Simulation summary

[rev-vdW-DF2] the reaction CH2NH2* → CH2NH* + H* on Al/Rh-terminated RhAl(110) (remark: this method missed its lab check): activation barrier relative to the adsorbed reactant = 0.97 eV
[rev-vdW-DF2] splitting of adsorbed Al(N(CH3)2)3F into surface-bound Al(N(CH3)2)3 and one fluorine adatom on the aluminum-terminated (110) face of Al3Ta (remark: this method missed its lab check): activation barrier relative to the adsorbed reactant = 0.57 eV
[RPBE//rev-vdW-DF2] dissociation of adsorbed SiH2OH into adsorbed SiHOH and H on Mo(321): activation barrier relative to the adsorbed reactant = 0.06 eV
[r2SCAN+rVV10//rev-vdW-DF2] reaction MoO(OH)* → MoO* + OH* on Mo/Si-terminated tetragonal MoSi2(110) (remark: the same calculation in rev-vdW-DF2 missed its lab check): activation barrier relative to the adsorbed reactant = 1.90 eV
[optB88-vdW//rev-vdW-DF2] the reaction SiClF3* → SiF3* + Cl* on Si-terminated Mo3Si(110) (remark: the same calculation in rev-vdW-DF2 missed its lab check): activation barrier relative to the adsorbed reactant = 0.38 eV, transition-state energy relative to the gas-phase reactant = 0.01 eV
[r2SCAN+rVV10//rev-vdW-DF2] reaction Al(N(CH3)2)(CH3)* → Al(N(CH3)2)* + CH3* on Al/Sc-terminated Al3Sc(111) (remark: the same calculation in rev-vdW-DF2 missed its lab check): activation barrier relative to the adsorbed reactant = 1.33 eV
[r2SCAN+rVV10//rev-vdW-DF2] the reaction Al(C2H5)3* → Al(C2H5)2* + C2H5* on Al/Ni-terminated NiAl(110) precovered with 1.8 (Cp) per nm², 1.64 nm² cell (remark: the same calculation in rev-vdW-DF2 missed its lab check on clean surfaces' barriers; only an estimate, as no saddle converged): activation barrier relative to the adsorbed reactant = 0.38 eV, transition-state energy relative to the gas-phase reactant = -0.96 eV
[r2SCAN+rVV10//rev-vdW-DF2] surface reaction Ti(NH2)Cl3_ads → Ti(NH)Cl3_ads + H_ads on TiN(100), N/Ti termination (remark: the same calculation in rev-vdW-DF2 missed its lab check): activation barrier relative to the adsorbed reactant = 1.43 eV
[rev-vdW-DF2] dissociation of adsorbed HCO into adsorbed CO and H on Pt(111) (remark: this method missed its lab check): activation barrier relative to the adsorbed reactant = 0.27 eV
[rev-vdW-DF2] reaction chain-C6* → CCCCC* + C* on Al-terminated γ-TiAl(110), chain-C6: a chain of bare carbon atoms (remark: this method missed its lab check; the surface itself rearranges; a much lower path may exist): activation barrier relative to the adsorbed reactant = 1.37 eV
[optB88-vdW//rev-vdW-DF2] elementary step Al(CH3)3Cl* + * → Al(CH3)2Cl* + CH3* on Rh(111) (remark: the same calculation in rev-vdW-DF2 missed its lab check; a pose with a barely broken bond is lower; an earlier saddle may be higher): activation barrier relative to the adsorbed reactant = 0.06 eV
[rev-vdW-DF2] CH3NH2_ads → CH2NH2_ads + H_ads on silicon-terminated CoSi2(111) (remark: this method missed its lab check): activation barrier relative to the adsorbed reactant = 1.44 eV, transition-state energy relative to the gas-phase reactant = 0.27 eV
[rev-vdW-DF2] the reaction Ru(CO)* → Ru* + CO* on Ru/Si-terminated CsCl-type RuSi(110) (remark: this method missed its lab check): activation barrier relative to the adsorbed reactant = 0.47 eV
[rev-vdW-DF2] the reaction Ir(EtCp)(chd)* → Ir(cyclo[CH2CHCHCHCHCH])(EtCp)* + H* on Ir(111) precovered with 7.4 O per nm², 1.61 nm² cell, chd: 1,3-cyclohexadiene (remark: this method missed its lab check on clean surfaces' barriers; includes a transfer of charge that depends on the cell, and is probably overstated; an adsorbed state may be short-lived): activation barrier relative to the adsorbed reactant = 0.49 eV
[rev-vdW-DF2] elementary step CH3CHCH3* + * → CH3CCH3* + H* on C54-TiSi2(111) with Si termination (remark: this method missed its lab check): activation barrier relative to the adsorbed reactant = 0.92 eV
[RPBE//rev-vdW-DF2] SiClF2_ads → SiF2_ads + Cl_ads on silicon-terminated NiSi2(111): activation barrier relative to the adsorbed reactant = 0.98 eV